Calculated properties

Zr4C2Bi [R-3m] was studied in r2SCAN, where its formation energy equals -0.7 eV/atom.
Within r2SCAN, V2Ru3Si [Cmmm] is found to have a formation energy of -0.5 eV/atom.